Computed values

- Zn2Cd2SSeTe2 (Amm2), -2.4% biaxial strain in the (001) plane: PBEsol first-shell S bond distance (max.) 2.540 Å, lattice strain Δd/d$_0$ of the (001) planes 3.029 %
- C$_4$N$_5$S$_3$ (P$\bar{1}$): r2SCAN+D3(BJ) first-shell S bond distance (max.) 1.725 Å
- ordered Mg$_{0.5}$Zn$_{0.25}$Hg$_{0.25}$S$_{0.25}$Se$_{0.75}$ (Pm), at 2 GPa: HSE06 first-shell S bond distance (max.) 2.552 Å, volumetric change -3.331 %
- ordered Mg$_{0.25}$Cd$_{0.75}$S$_{0.75}$Se$_{0.25}$ (Pmmm), (100) in-plane biaxial strain of -0.75%: HSE06 first-shell S bond distance (max.) 2.769 Å, lattice strain Δd/d$_0$ of the (100) planes 0.606 %
- Cd$_4$Zn$_2$S$_3$Te$_3$ (Cm), (001) in-plane biaxial strain of -1%: HSE06 first-shell S bond distance (max.) 2.576 Å, lattice strain Δd/d$_0$ of the (001) planes 0.778 %
- BaCuBiS$_3$ (P2$_1$/m), -0.75% [010] uniaxial strain: r²SCAN first-shell S bond distance (max.) 3.200 Å, average transverse strain 0.215 %
- C12H4I4O2S4 (P-1), at 1.5 GPa: r2SCAN+D3(BJ) first-shell S bond distance (max.) 1.724 Å, volumetric change -8.151 %
- MgCdHg$_4$S$_6$ (Cm), -1.6% [100] uniaxial strain: HSE06 first-shell S bond distance (max.) 2.570 Å, average transverse strain 0.560 %